First-principles data

| Crystal | Space group | Functional | Result |
|---|---|---|---|
| Pb8CdB6O18 | R-3 | DFT-r2SCAN | r2SCAN gap without the coupling 3.32 eV |
| Sc3CoRu2Ga3 | P-62m | DFT-r2SCAN | magnetisation 0.035 T; spin polarisation at Fermi level 7 % |